First-principles data

bare Ru(0001) slab, reaction Ta(NMe2)5 → C10H29N5Ta* + H* (by C-H scission; Ta(NMe2)5 = pentakis(dimethylamido)tantalum) at a full inhibitor layer of aniline (bound by aniline → C6H6N* + ½ H2; 1.9 per nm²), 1.57 nm² supercell / optB88-vdW//r²SCAN+rVV10 (remark: not checked against measurements; a product has no bond to the surface, and might desorb) / reaction energy (from the separated reactants to the adsorbed products) -0.58 eV
bare Mo(110) slab, reaction C4H10O3P* → C4H9* + HO3P* at a full inhibitor layer of butylphosphonic acid (bound by BuPO3H2 → PC4H10O3* + ½ H2; 5.9 per nm²), 1.54 nm² supercell / r²SCAN+rVV10 (remark: this method missed its lab check on layers' densities and losses; a structure isn't fully relaxed; other bonds change too; the products may lie far above their lowest places) / reaction energy (to the adsorbed products) 5.43 eV